According to r2SCAN, Ti3Al2O in P4132 has a volume of 14 Å³/atom.

At the r2SCAN level, Ta3SiN4 in Pm-3m shows a volume of 11 Å³/atom.

At the r2SCAN level, Ta3Si on an a-HfO2 substrate (remark: a learned potential made the glass; this method failed a lab check: effective work function on HfO₂) shows an effective metal work function of 3.81 eV.

At the HSE06 with spin–orbit coupling level, the InxGa1−xAs (x = 0.125)/In0.25Al0.375Ga0.375As0.75P0.25 heterojunction, strained to GaAs (001) shows a conduction band offset ΔEc (positive if lower in the first layer) of 0.374 eV, a valence band offset ΔEv (positive if lower in the second layer) of 0.311 eV, a calculated energy gap of the first layer of 1.09 eV and a calculated energy gap of the second layer of 1.77 eV.

According to HSE06 with spin–orbit coupling, In0.3125Al0.6875As/In0.75Ga0.25As0.75P0.25 on InP(110) has a conduction band offset ΔEc (positive if lower in the first layer) of -0.662 eV, a valence band offset ΔEv (positive if lower in the second layer) of -0.261 eV, a calculated energy gap of the first layer of 1.63 eV and a calculated energy gap of the second layer of 0.710 eV.

According to dielectric-dependent PBE0, amorphous Al2Ti2O7 on GaN (remark: a learned potential made the glass) has a calculated Eg of the dielectric of 5.57 eV.

At the r2SCAN+rVV10 level, cubic TaN (100) covered by tetragonal CuAl2 (101) shows a work of separation of 1.82 J/m², a shortest film–substrate distance of 1.96 Å and a contact potential across the interface of 1.57 eV.

According to r2SCAN+rVV10, tetragonal CuAl2 (110) covered by hexagonal Ti2AlC (0001) has a work of separation of 3.67 J/m², a shortest film–substrate distance of 2.62 Å and a contact potential across the interface of 0.185 eV.

According to r2SCAN+rVV10, cubic TiN (100) covered by cubic PrCd (100) has a work of separation of 1.64 J/m², a shortest film–substrate distance of 2.53 Å and a contact potential across the interface of 0.171 eV.

According to r2SCAN, Cd8Pd4Li in I4/mmm has a calculated energy band gap of 0.0 eV.

At the r2SCAN level, TiN shows a bulk elastic modulus of 297 GPa. As measured, TiN (Fm-3m) has a bulk modulus of 292 GPa.

At the r2SCAN+rVV10 level, the Fe (110)/baddeleyite-structured ZrO2 (−111) interface (remark: this method failed a lab check: a work of adhesion's change between two substrates) shows a work of separation of 1.67 J/m², a work of adhesion (limited to the metal's work of cohesion) of 1.67 J/m² and a wetting angle θ of 114 degrees. Experiment gives Fe on ZrO2 a work of adhesion of 1.37 J/m² (liquid metal, in Ar + H2, sessile drop contact angle).